DFT results

HSE06 run on Y8CP3Se3 (R-3m, #166), Zr on the Y site (Zr_Y) (6-fold site), 1 in 16 finished: density of states within about 0.4 eV of the Fermi level = 0.387 states/eV per atom
r²SCAN run on Cu5Si (P-62m), neutral Si vacancy, 36-atom cell finished: density of states within about 0.4 eV of the Fermi level = 0.291 states/eV per atom
r²SCAN run on Mg-Ag-Sn compound MgAg8Sn2 (C2/m, #12), (001) surface plane, 12.7 Å film finished: work function = 4.27 eV
rev-vdW-DF2 run on Rh-Al compound RhAl3 (P6_3/mmc, #194), (0001) surface plane, 3.9 Å film (remark: doubtful: it includes the strain energy of another functional's geometry) finished: surface energy = 1.71 J/m2
PBEsol run on Zr2NbSi2 (P4/mbm) finished: lowest optical phonon at the zone centre (negative if imaginary) = 128.1 cm⁻¹
MS0 run on Ti-W-Ru compound Ti2WRu (P4/mmm, #123), (110) surface plane, 10.9 Å film finished: work function = 4.48 eV
PBEsol run on SrTiF6 (strontium titanium fluoride) (R-3m, #166), (11-20) surface plane, 10.7 Å film finished: ionization potential = 9.30 eV
BEEF-vdW run on C2SiGe5 (Pm) finished: volume = 17.3 Å³/atom
PBEsol+DMFT run on Mn2Co4Au2N (manganese cobalt gold nitride) (I4/mmm, #139) finished: largest lasting moment of a d shell in the paramagnet = 3.292 μB, largest instantaneous moment of a d shell = 3.517 μB
HSE06 run on ordered Ga0.6Al0.4P0.8Sb0.1As0.1 (Pm, #6) finished: calculated band gap = 1.16 eV
PBEsol run on CuAu-type NbIr, Cr on the Nb site (Cr_Nb), 1 in 16 finished: substitution energy = 0.65 eV
r2SCAN+rVV10 run on HfZr2TiN4 (P3m1), neutral N vacancy (next to 2 N, 3 Ti and 3 Zr), 32-atom cell, from the pure elements finished: formation energy = 3.47 eV
HSE06 run on Sc-Pt-Pd compound Sc2PtPd (Fm-3m, #225), neutral antisite Pd on the Pt sublattice (Pd_Pt), 32-atom cell, from the pure elements (remark: doubtful: it includes the strain energy of another functional's geometry) finished: formation energy = 0.79 eV
r²SCAN run on NaCa2TlI6 (Amm2), Te substituting for I (site 1 of 4), 1 in 18 finished: net spin moment of the cell = 1.002 μB, largest spin moment on one atom = 0.435 μB
PBEsol run on Cs3K2NaP3H3 (R3) finished: transverse speed of sound in a polycrystal = 1.348 km/s, elastic Debye temperature = 146.4 K
HSEsol run on TlOCl (Pmmn), sheet, 1 layer finished: ionization potential = 8.40 eV